Task: estimate the r2SCAN+rVV10 result for a film of rhombohedral HgIn(01-12) on cubic ScAs(100).
Answer: work of separation 0.81 J/m², shortest distance across 2.83 Å and contact potential -0.28 eV